Calculated properties

With HSE, we obtain for substitutional niobium on the zirconium site in CaY2ZrO6 in No. 146 a transition level ε(+1/0) measured from the VBM of 4.32 eV, a transition level ε(+1/0) measured down from the CBM of 1.91 eV, a transition level ε(0/-1) measured from the VBM of 4.96 eV, a transition level ε(0/-1) measured down from the CBM of 1.27 eV, a transition level ε(-1/-2) measured from the VBM of 5.55 eV and a transition level ε(-1/-2) measured down from the CBM of 0.68 eV.
With HSE, we obtain for interstitial hydrogen adjacent to a zirconium vacancy in ordered Hf0.5Zr0.5O2 in No. 7 (ordered alloy) (remark: the host may rearrange around v_Zr–H_i(+1); the host may rearrange around v_Zr–H_i(0)) a transition level ε(+1/0) measured from the VBM of 1.31 eV and a transition level ε(+1/0) measured down from the CBM of 4.28 eV.
With r²SCAN, we obtain for an excess electron self-trapped as a small polaron in brownmillerite Sr2In2O5 in No. 46 (remark: no self-trapped carrier was found) a self-trapping energy E_ST of 0.00 eV.
Calculations on substitutional dysprosium on the aluminum site in Rh2O3(II)-type Al2O3 with HSE (remark: 4f levels left out) yield a transition level ε(+1/0) measured from the VBM of 0.63 eV and a transition level ε(+1/0) measured down from the CBM of 6.86 eV.
Calculations on the (001) surface of YPdZn2 in Cmcm (ending in Zn over YPd) with r²SCAN yield a surface relaxation Δz of the outer Zn atoms (relative to the slab center, outward positive) of -0.08 Å.
With r2SCAN with HSE06 band edges, we obtain for substitutional iron on the zinc site in SrZnPF in No. 129 a transition level ε(+1/0) measured from the VBM of 0.76 eV, a transition level ε(+1/0) measured down from the CBM of 0.95 eV, a transition level ε(0/-1) measured from the VBM of 1.37 eV and a transition level ε(0/-1) measured down from the CBM of 0.34 eV.
With r²SCAN, we obtain for a (101)-oriented surface of PrRu2P2 in No. 139 (outermost layer P, subsurface Ru) a mean in-plane tensile surface stress of 2.0 N/m.
Calculations on a dilute In solute in theta-CuAl2 in I4/mcm with r²SCAN (remark: it replaces Al) yield a solution energy at the solubility limit of 0.66 eV and a volume change of 7.8 Å³ per solute atom.
Calculations on substitutional arsenic on the indium site in bixbyite In2O3 (8a (0, 0, 0), allowed μ_i giving the lowest defect ΔH_f) with r2SCAN with HSE06 band edges (remark: further charges may be stable) yield a formation energy with the Fermi level at midgap of -1.33 eV.
With PBE0, we obtain for an oxygen vacancy adjacent to substitutional aluminum on the silicon site in ZrSiO4 in No. 141 a transition level ε(+2/+1) measured from the VBM of 0.97 eV, a transition level ε(+1/0) measured from the VBM of 4.32 eV, a transition level ε(0/-1) measured from the VBM of 4.44 eV and a transition level ε(-1/-2) measured from the VBM of 6.66 eV.
With DD-RSH-CAM, we obtain for substitutional nitrogen on the oxygen site in ZnInGaO4 in No. 63 (Wyckoff position 8g (0.24, 0.51, 0.25)) a transition level ε(+1/0) measured from the VBM of 0.20 eV, a transition level ε(+1/0) measured down from the CBM of 3.88 eV, a transition level ε(0/-1) measured from the VBM of 2.36 eV and a transition level ε(0/-1) measured down from the CBM of 1.71 eV.
Calculations on a calcium self-interstitial in CaGeO3 wollastonite (in the growth environment that most promotes this defect) with r2SCAN with HSE06 band edges (remark: further charges may be stable) yield a defect formation energy at the valence band maximum (q = +2) of -4.42 eV and a defect formation energy at the valence band maximum (q = 0) of 3.04 eV.
With r2SCAN+rVV10 with HSE06 band edges, we obtain for a magnesium vacancy in ordered Mg0.5Cd0.5Se in No. 115 a transition level ε(-1/-2) measured from the VBM of 1.54 eV and a transition level ε(-1/-2) measured down from the CBM of 0.95 eV.
With r2SCAN+U, we obtain for a neutral boron vacancy in Sr6YFe(BO3)6 in No. 148 (B-rich regime) a ΔM_tot of -1 Bohr magnetons.
With r2SCAN+U, we obtain for a (111)-oriented surface of CrWO4 in No. 65 (outermost layer 2 O, subsurface CrW, from the bulk band edges) an ionization potential (IP) of 5.45 eV.
With r²SCAN, we obtain for a (001)-oriented surface of Fe5CoGe6 in No. 10 (outermost layer FeGe, subsurface Ge and 2 Fe) an E_vac − E_F of 4.46 eV.
With r²SCAN, we obtain for a (100)-oriented surface of La5Nb2O12 in No. 12 (outermost layer 2 La, subsurface 4 O) (remark: The ionisation energy lies outside the usual range, so it may be wrong) a surface relaxation Δz of the outer La atoms (relative to the slab center, outward positive) of -0.24 Å.
With r²SCAN, we obtain for a (101)-oriented surface of Sr2YRh4Sn3 in No. 115 (outermost layer half a plane of Sr, subsurface Sr and RhSn) an E_vac − E_F of 2.51 eV.
With r²SCAN, we obtain for a (0001)-oriented surface of ordered Hf0.5Zr0.5Sb0.5P0.5 in No. 186 (outermost layer Sb, subsurface Hf) an E_vac − E_F of 5.30 eV.
Calculations on interstitial hydrogen in stannite Cu2ZnSiS4 with r2SCAN with HSE06 band edges yield a transition level ε(+1/-1) measured from the VBM of 1.18 eV and a transition level ε(+1/-1) measured down from the CBM of 1.37 eV.
With HSE, we obtain for Sr on Ag's site in Ag3AuSe2 in I4132 a transition level ε(+1/0) measured from the VBM of 0.89 eV and a transition level ε(+1/0) measured down from the CBM of 0.00 eV.
Calculations on substitutional aluminum on the silicon site in Os2Si3 in No. 60 (8d: 0.18, 0.06, 0.59) with HSE yield a transition level ε(0/-1) measured from the VBM of 0.00 eV and a transition level ε(0/-1) measured down from the CBM of 1.42 eV.
With HSE, we obtain for Al on Ge's site in SnGeS3 in P21/c (remark: further charges may be stable) a transition level ε(0/-1) measured from the VBM of 0.08 eV and a transition level ε(0/-1) measured down from the CBM of 2.09 eV.
Calculations on a (010)-oriented surface of BaZnTe2O7 in No. 40 (outermost layer Ba, subsurface 2 O, from the bulk band edges) with r²SCAN yield a conduction band minimum below the vacuum level of 2.54 eV.